Simulation summary

HgGeTe (P3m1, No. 156), neutral V_Hg, 27-site supercell, all Δμ = 0 relative to the elemental phases; PET-OMAD-S (machine-learned potential); ΔE_f 0.35 eV
In2ZnZr3 (P4/mmm, No. 123), neutral O_i, 24-site supercell, all Δμ = 0 relative to the elemental phases; MACE-MPA-0 (machine-learned potential); ΔE_f -3.96 eV
MoIr6Rh (P-6m2), neutral N interstitial, 24-atom cell, from the pure elements; HSE06 (remark: doubtful: it includes the strain energy of another functional's geometry); ΔE_f 2.24 eV
CdGa2SiO6 (P-3m1), neutral Cd vacancy, 40-atom cell, from the pure elements; HSE06 (remark: doubtful: it includes the strain energy of another functional's geometry); ΔE_f 5.22 eV
InY2La (I-4m2, No. 119), neutral V_In, 36-site supercell, all Δμ = 0 relative to the elemental phases; PET-MAD-S 1.6 (machine-learned potential); ΔE_f 2.87 eV
FeOsBaO6 (P312, No. 149), neutral O_i, 27-site supercell, all Δμ = 0 relative to the elemental phases; r2SCAN; ΔE_f 0.97 eV
BiInMg (F-43m, No. 216), neutral Bi_In, 24-site supercell, all Δμ = 0 relative to the elemental phases; AM05 (remark: doubtful: it includes the strain energy of another functional's geometry); ΔE_f 0.50 eV
CaCuO2 (Cmmm), neutral Ca vacancy, 32-atom cell, from the pure elements; HSE06 (remark: doubtful: it includes the strain energy of another functional's geometry); ΔE_f 8.00 eV
ordered Si0.5Ge0.125Sn0.375 (Cmm2, No. 35), neutral V_Sn (next to 2 Si and 2 Sn), 32-site supercell, all Δμ = 0 relative to the elemental phases; rev-vdW-DF2 (remark: doubtful: it includes the strain energy of another functional's geometry); ΔE_f 1.34 eV
SnAl2Ag9 (P4/mmm, No. 123), neutral V_Ag (site 2 of 4), 24-site supercell, all Δμ = 0 relative to the elemental phases; MACE-MPA-0 (machine-learned potential); ΔE_f 0.70 eV
Ag3ZrS4 (P-43m, No. 215), neutral V_Ag, 32-site supercell, all Δμ = 0 relative to the elemental phases; rSCAN (remark: doubtful: it includes the strain energy of another functional's geometry); ΔE_f 1.45 eV
Ga3In4As7 (P1, No. 1), neutral As_Ga (site 2 of 3), 28-site supercell, all Δμ = 0 relative to the elemental phases; LDA (remark: doubtful: it includes the strain energy of another functional's geometry); ΔE_f 1.76 eV
YbNi2 (Fd-3m), neutral Yb-on-Ni antisite, 24-atom cell, Yb-rich; PET-OMat-S (machine-learned potential); ΔE_f 1.26 eV
Ta2PdAl3 (P63/mmc), neutral Al vacancy, 36-atom cell, from the pure elements; r²SCAN+SOC (remark: doubtful: it includes the strain energy of another functional's geometry); ΔE_f 3.02 eV
Ba4ScBi3O12 (Im-3m), neutral Sc-on-Bi antisite, 40-atom cell, from the pure elements; WC (remark: doubtful: it includes the strain energy of another functional's geometry); ΔE_f -6.56 eV
Ge2HfTiO6 (R3m, No. 160), neutral V_O (site 1 of 2), 40-site supercell, all Δμ = 0 relative to the elemental phases; HSE06 (remark: doubtful: it includes the strain energy of another functional's geometry); ΔE_f 5.28 eV
BaOsBiO6 (P312), neutral H interstitial, 27-atom cell, from the pure elements; TM (remark: doubtful: it includes the strain energy of another functional's geometry); ΔE_f 0.98 eV
ordered Mg0.25Cd0.75O (Cmmm, No. 65), neutral V_Mg, 32-site supercell, all Δμ = 0 relative to the elemental phases; SCAN (remark: doubtful: it includes the strain energy of another functional's geometry); ΔE_f 7.27 eV
ordered Hf0.5Zr1.5N (P-3m1, No. 164), neutral Zr_Hf, 36-site supercell, all Δμ = 0 relative to the elemental phases; rMS-RPBEl (remark: doubtful: it includes the strain energy of another functional's geometry); ΔE_f 0.03 eV
Ni4MoTi3Si4 (Pm, No. 6), neutral V_Ti (site 2 of 3), 24-site supercell, all Δμ = 0 relative to the elemental phases; r2SCAN; ΔE_f 3.21 eV
Au4Cu (C2/m), neutral Au-on-Cu antisite, 30-atom cell, Au-rich; r2SCAN; ΔE_f 0.14 eV
Pt4IrMg5 (P4/mmm, No. 123), neutral V_Ir, 40-site supercell, all Δμ = 0 relative to the elemental phases; HSE06 (remark: doubtful: it includes the strain energy of another functional's geometry); ΔE_f 0.70 eV
ZnPdLaGe2 (I-4m2, No. 119), neutral Zn_Pd, 25-site supercell, all Δμ = 0 relative to the elemental phases; HSE06 (remark: doubtful: it includes the strain energy of another functional's geometry); ΔE_f 1.45 eV
HSbS2 (P-1, No. 2), neutral Sb_i, 32-site supercell, all Δμ = 0 relative to the elemental phases; r²SCAN+D3(BJ); ΔE_f 1.87 eV